{"formula": "NbRh2Al3", "sg": "P4/mmm", "case": "+1% biaxial strain in the (001) plane", "xc": "PET-OMat-S (machine-learned potential)", "atomic volume [Å3/atom]": 14.8}